DFT results

* In2Ga3As5 (Cm): MACE-MPA-0+D3(BJ) (machine-learned potential) formation energy -0.25 eV atom⁻¹
* GaAlAsSb (R3m), (11-20) surface, 10.5 Å film: rSCAN (remark: doubtful: it includes the strain energy of another functional's geometry) specific surface energy 0.59 J m-2
* NbTa2CN2 (Amm2), (010) face, 13.8 Å film: DFT-PBE work function Φ 4.48 eV
* Pb2Si2Ge3C (Fmm2): MACE-MPA-0 (machine-learned potential) polycrystalline shear modulus in the Voigt-Reuss-Hill approximation 12.94 GPa, VRH-averaged elastic modulus E 35.81 GPa, highest Γ-point phonon frequency of the simulation cell 632.6 cm-1
* ZnCdMgO3 (Cm), Mg(Zn)^×, under +1% of biaxial strain in the (11-20) plane, 24-atom cell: DFT (LDA) theoretical widest band gap in the vicinity of the Fermi level 0.983 eV, theoretical HOMO-LUMO gap 0.983 eV
* Ga5In2P7 (Imm2): SevenNet-0 (machine-learned potential) polycrystalline shear modulus in the Voigt-Reuss-Hill approximation 29.23 GPa, VRH-averaged elastic modulus E 76.84 GPa, ν (Hill average) 0.314, Vickers hardness H_V from an empirical formula 4.414 GPa
* KCsNO8I (I-4m2): DFT (r2SCAN) (remark: doubtful: it includes the strain energy of another functional's geometry) mixing enthalpy with respect to I-4m2 Cs2NO8I and I-4m2 K2NO8I -3.197 meV/atom
* GeP, sheet: DFT-PBE unit-cell edge length a 3.651 Å, unit-cell edge length b 21.43 Å, mean NN distance 2.362 Å, distance between the outermost atomic planes 4.961 Å, average distance between Ge and its 4 nearest neighbours 2.399 Å
* theta-Al2Cu (I4/mcm), (101) surface, 5.6 Å film: DFT (LDA) near-Fermi-level density of states (DOS, window half-width ≈ 0.2 eV) 0.309 states/eV per atom
* ordered In0.5Ga0.5Sb (P3m1), (11-20) face, 4.4 Å film: DFT-PBEsol electron affinity 3.82 eV
* Cd4MgS4Te (I-4m2), (100) face, 6.4 Å film: DFT-PBE electron affinity 4.04 eV
* rock-salt titanium(IV) carbide (Fm-3m), Bi(Ti), 1 in 16: DFT-PBEsol substitution energy 9.31 eV